DFT results

reaction MoCp(CO)2(NO)* → Mo(CO)2(NO)* + (Cp)* on Mo(110) precovered with 1.7 (Cp) per nm², surface cell area 1.75 nm² by harmonic transition-state theory on optB88-vdW//rev-vdW-DF2 (remark: the same calculation in rev-vdW-DF2 missed its lab check on clean surfaces' barriers; an adsorbed state may be short-lived; it may split as it lands; the barrier may be too high, as the path starts above the reactants' lowest state; may be too fast, as any rise to the separated fragments isn't counted) => log10 kf(200 °C) in s⁻¹ -17.0, log10 kf(300 °C) in s⁻¹ -11.7, log10 kf(400 °C) in s⁻¹ -8.0
the reaction CCHCHC(C)CHC* → CCHCHCCHC* + C* on Ru(0001) by harmonic transition-state theory on RPBE//rev-vdW-DF2 => log10 kf(200 °C) in s⁻¹ 4.7, log10 kf(300 °C) in s⁻¹ 6.3, log10 kf(400 °C) in s⁻¹ 7.3, log10 of the site-normalized backward rate constant in s⁻¹ at unit coverages, 300 °C 4.0
scission of surface-bound RhCl(PF3) into surface-bound RhCl and PF3 on Rh(111) by harmonic transition-state theory on rev-vdW-DF2 (remark: this method missed its lab check on barriers) => log10 kf(200 °C) in s⁻¹ 8.0, log10 kf(300 °C) in s⁻¹ 8.9, log10 kf(400 °C) in s⁻¹ 9.5, log10 of the site-normalized backward rate constant in s⁻¹ at unit coverages, 300 °C 10.5
reaction Cu(P(CH3)3)(acac)* + O* → Cu(CH3C(O)CHC(CH2)O)(P(CH3)3)* + OH* on Cu(111), acac: acetylacetonate by harmonic transition-state theory on RPBE//rev-vdW-DF2 => common logarithm of the rate constant of the forward reaction in s⁻¹ per site, at 200 °C and unit coverages 6.5, common logarithm of the rate constant of the forward reaction in s⁻¹ per site, at 300 °C and unit coverages 7.4, common logarithm of the rate constant of the forward reaction in s⁻¹ per site, at 400 °C and unit coverages 8.1, log10 of the site-normalized backward rate constant in s⁻¹ at unit coverages, 300 °C 8.7
decomposition of Mo(PF3)5* to Mo(PF3)4* + PF3* on the Si-terminated (10-11) facet of hexagonal-phase MoSi2 by harmonic transition-state theory on RPBE//rev-vdW-DF2 => log10 kf(200 °C) in s⁻¹ 7.0, log10 kf(300 °C) in s⁻¹ 8.2, log10 kf(400 °C) in s⁻¹ 9.0, log10 of the site-normalized backward rate constant in s⁻¹ at unit coverages, 300 °C 4.8
CH3CH2CH(ads) → CH3CH2C(ads) + H(ads) on Si-terminated C54-phase TiSi2(111) by harmonic transition-state theory on rev-vdW-DF2 (remark: this method missed its lab check on barriers) => log10 kf(200 °C) in s⁻¹ 8.0, log10 kf(300 °C) in s⁻¹ 8.9, log10 kf(400 °C) in s⁻¹ 9.5, log10 of the site-normalized backward rate constant in s⁻¹ at unit coverages, 300 °C 8.6
reaction Ir(MeCp)* → Ir* + (MeCp)* on Ir(211) by harmonic transition-state theory on RPBE//rev-vdW-DF2 (remark: DFT didn't follow the whole path; the saddle is mainly another motion than the bond's breaking) => log10 kf(200 °C) in s⁻¹ -2.5, log10 kf(300 °C) in s⁻¹ 0.2, log10 kf(400 °C) in s⁻¹ 2.2, log10 of the site-normalized backward rate constant in s⁻¹ at unit coverages, 300 °C 2.6
SiHCl2* ⟶ SiCl2* + H* at the Si-terminated (011) facet of PtSi (lattice constants b < a < c) by harmonic transition-state theory on r2SCAN+rVV10//rev-vdW-DF2 (remark: the same calculation in rev-vdW-DF2 missed its lab check on barriers) => log10 kf(200 °C) in s⁻¹ 6.5, log10 kf(300 °C) in s⁻¹ 7.6, log10 kf(400 °C) in s⁻¹ 8.4, log10 of the site-normalized backward rate constant in s⁻¹ at unit coverages, 300 °C 5.0